Simulation summary

## atomic H adsorbed on Mo(110) precovered with 1.1 PhMe per nm², slab cell with a surface area of 1.75 nm²
optB88-vdW//rev-vdW-DF2 results
remark: the same calculation in rev-vdW-DF2 missed its lab check on clean surfaces
formation energy with H2(g) as the reference state: -0.69 eV